Simulation summary

Task: estimate the HSE result for Au3Rh [Pm-3m].
Answer: minimum optical phonon frequency ω_min at the Γ point (imaginary modes negative) 97.32 1/cm

Q: What does GGA-PBEsol give for BaN₂Zr [No. 129]?
A: The minimum optical phonon frequency ω_min at the Γ point (imaginary modes negative) is 73.72 1/cm.

Task: estimate the r²SCAN result for Bi₃GaIn₂ [No. 8].
Answer: minimum optical phonon frequency ω_min at the Γ point (imaginary modes negative) 26.17 1/cm

Q: What does HSE give for BiZr₂ [No. 139]?
A: The minimum optical phonon frequency ω_min at the Γ point (imaginary modes negative) is 51.79 1/cm.